{"formula": "Pd4SnSe8", "sg": "#216", "xc": "r2SCAN meta-GGA", "wavelength of the reflectance dip [nm]": 480, "R at the reflectance dip [%]": 37}
{"formula": "Sc3Pd2Ga", "sg": "#123", "xc": "r2SCAN meta-GGA", "density of electronic states at εF [per eV per atom]": 0.63}
{"formula": "Mg2In3TiS8", "sg": "#166", "xc": "HSE06 hybrid DFT", "calculated VBM–CBM gap [eV]": 1.9}
{"formula": "TiRhIrGe", "sg": "#119", "xc": "r2SCAN meta-GGA", "3d-projected electron count per Ti site in the occupied bands": 2.8, "occupied Ti 3d band center relative to the Fermi level [eV]": -3.14, "4d-projected electron count per Rh site in the occupied bands": 8.3, "occupied Rh 4d band center relative to the Fermi level [eV]": -3.43, "5d-projected electron count per Ir site in the occupied bands": 8.0, "occupied Ir 5d band center relative to the Fermi level [eV]": -3.71}